Calculated properties

MnAc2O5 (Pnma) was studied in HSE06, where its calculated band gap equals 3.9 eV.

Within r2SCAN, a Ba4P2O(111) slab (Cmce) is found to have an E_surf of 0.5 J/m^2.

Within r2SCAN, Sn2Ga3Ir6B2 (P-62m) is found to have a shear modulus G of 94 GPa and a tensile modulus of 244 GPa.

Within r2SCAN+U, Al3VO6 (R3) is found to have an enthalpy of formation of -3.1 eV/atom.